Computed values

According to r²SCAN ΔSCF, Cl_Se in 2H-tungsten diselenide (2H polytype, at the measured lattice, charge +1, atom: Se with 3 W at 2.53 Å and 1 Cl at 3.24 Å, 3.2 Å from the defect) (remark: such values missed their lab check, which had only other elements) has a Se 3d binding energy shift with respect to the pristine bulk of 0.46 eV, an initial-state contribution to the Se 3d core-level shift relative to the perfect crystal of 0.46 eV and a final-state relaxation contribution to the Se 3d BE shift from the perfect-lattice value of 0.00 eV.